We ran PBEsol on a neutral selenium-site vacancy (V_Se) in KScSeTe (space group R3m, no. 160) (28-atom cell, from the pure elements) and found that its formation energy is 4.11 eV.
When a neutral Si vacancy in Y2PtSi (space group Amm2) (24-atom cell, from the pure elements) is calculated with r²SCAN, the formation energy is 1.77 eV.
When a neutral silicon-site vacancy (V_Si) in Zr4GaSi (space group I422, no. 97) (24-atom cell, from the pure elements) is calculated with PBEsol, the formation energy is 3.77 eV.
We ran r²SCAN on a neutral Hf-on-Ti antisite (site 1 of 2) in HfTi3Zn4 (space group P4/mmm) (32-atom cell, from the pure elements) and found that its formation energy is 0.07 eV.
When a neutral strontium antisite on the cesium site (Sr_Cs) (14-fold site) in Cs2Sr2AsSb (space group P4mm, no. 99) (24-atom cell, from the pure elements) is calculated with PBEsol, the formation energy is 0.82 eV.
When a neutral Sb-on-Bi antisite in Na2BiSbTe4 (space group P2/m) (32-atom cell, from the pure elements) is calculated with optB86b-vdW (remark: doubtful: it includes the strain energy of another functional's geometry), the formation energy is 0.34 eV.
When a neutral gold antisite on the sulfur site (Au_S) in AuCoS2 (space group P2/c, no. 13) (32-atom cell, from the pure elements) is calculated with SCAN+rVV10 (remark: doubtful: it includes the strain energy of another functional's geometry), the formation energy is 2.35 eV.
When a neutral oxygen-site vacancy (V_O) (next to 2 Ge and 1 Si) in ordered Si0.5Ge0.5O2 (space group Cmmm, no. 65) (24-atom cell, from the pure elements) is calculated with SevenNet-l3i5 (machine-learned potential), the formation energy is 4.21 eV.
We ran PET-MAD-S 1.6 (machine-learned potential) on a neutral Si-on-C antisite in SnSi4C (space group Imm2) (30-atom cell, from the pure elements) and found that its formation energy is -1.31 eV.
When a neutral palladium antisite on the magnesium site (Pd_Mg) in Mg2ScPd3 (space group P4/mmm, no. 123) (24-atom cell, from the pure elements) is calculated with LDA (remark: doubtful: it includes the strain energy of another functional's geometry), the formation energy is 0.77 eV.
When a neutral selenium-site vacancy (V_Se) (site 1 of 4) in Nb4GeSe8 (space group P-1, no. 2) (26-atom cell, from the pure elements) is calculated with r²SCAN+rVV10, the formation energy is 3.30 eV.
We ran vdW-DF-cx on a neutral Te vacancy (site 2 of 6) in HgZnTe2 (space group P1) (24-atom cell, from the pure elements) (remark: doubtful: it includes the strain energy of another functional's geometry) and found that its formation energy is 2.01 eV.
When a neutral native arsenic interstitial (As_i) in B6P3AsSb2 (space group Cm, no. 8) (36-atom cell, from the pure elements) is calculated with vdW-DF2 (remark: doubtful: it includes the strain energy of another functional's geometry), the formation energy is 8.01 eV.
When a neutral germanium-site vacancy (V_Ge) (site 6 of 8) in ordered Sn0.2Ge0.8 (space group Cm, no. 8) (30-atom cell, Ge-rich) is calculated with r²SCAN, the formation energy is 2.13 eV.
When a neutral gold antisite on the zirconium site (Au_Zr) in HfZrAuAg (space group P4mm, no. 99) (32-atom cell, from the pure elements) is calculated with OFR2 (remark: doubtful: it includes the strain energy of another functional's geometry), the formation energy is 0.76 eV.
We ran r²SCAN on a neutral copper-site vacancy (V_Cu) in CaCu2Al (space group P63/mmc, no. 194) (32-atom cell, from the pure elements) and found that its formation energy is 0.97 eV.
When a neutral interstitial oxygen atom (O_i) in Ti8GaC4 (space group I4/m, no. 87) (26-atom cell, from the pure elements) is calculated with SevenNet-0 (machine-learned potential), the formation energy is -3.80 eV.
We ran MACE-MPA-0 (machine-learned potential) on a neutral silver antisite on the selenium site (Ag_Se) in SrScAgSeTe2 (space group Cmcm, no. 63) (36-atom cell, from the pure elements) and found that its formation energy is 2.82 eV.
We ran SevenNet-l3i5 (machine-learned potential) on a neutral Nb-on-Co antisite in NbCo4Ag (space group F-43m) (24-atom cell, from the pure elements) and found that its formation energy is 0.69 eV.
We ran mBEEF on a neutral antimony-site vacancy (V_Sb) (next to 10 Ti) in Ti10CuSb5 (space group C2, no. 5) (32-atom cell, from the pure elements) (remark: doubtful: it includes the strain energy of another functional's geometry) and found that its formation energy is 4.21 eV.
We ran r²SCAN on a neutral boron-site vacancy (V_B) (site 1 of 4) in InB4N4P (space group R3m, no. 160) (40-atom cell, from the pure elements) and found that its formation energy is 1.61 eV.
We ran vdW-DF3-opt2 on a neutral selenium-site vacancy (V_Se) in BaAl2S2Se2 (space group Cccm, no. 66) (42-atom cell, from the pure elements) (remark: doubtful: it includes the strain energy of another functional's geometry) and found that its formation energy is 3.29 eV.
When a neutral interstitial hydrogen atom (H_i) in SrRhF6 (space group R-3m, no. 166) (24-atom cell, from the pure elements) is calculated with SevenNet-l3i5 (machine-learned potential), the formation energy is -0.65 eV.
We ran N12 on a neutral oxygen-site vacancy (V_O) in Ra2IrNiO6 (space group Fm-3m, no. 225) (30-atom cell, from the pure elements) (remark: doubtful: it includes the strain energy of another functional's geometry) and found that its formation energy is 3.17 eV.